hexagonal BN, nearest-neighbor H(i)–H(i) pair, at the measured lattice, charge -1, spin 1/2, about C2h symmetry, nucleus: B with 1 H at 1.41 Å and 3 N at 1.49 to 1.50 Å, 1.41 Å from the atom with the most spin, mean of 2 alike; PBEsol on HSE06 geometries (remark: this charge is never the stable one); isotropic ¹¹B hyperfine coupling a: 43.3 MHz; axial ¹¹B hyperfine coupling b (A∥ = a + 2b): 15.2 MHz; quadrupole coupling eQVzz/h of ¹¹B: 1.30 MHz; net spin on the atom (in its Voronoi cell): 0.111 electrons